Within MACE-MPA-0 (machine-learned potential), a neutral Si-on-Ge antisite defect in GeSi$_{5}$ (space group P$\bar{6}$m2, #187) (supercell of 48 atoms, under silicon-rich conditions) is found to have a formation enthalpy of -0.02 eV.

Within optB88-vdW, a neutral Pt vacancy (site 3 of 3) in Ca2Pt4CuGe3 (space group P-4m2) (30-atom cell, from the pure elements) (remark: doubtful: it includes the strain energy of another functional's geometry) is found to have a formation enthalpy of 0.96 eV.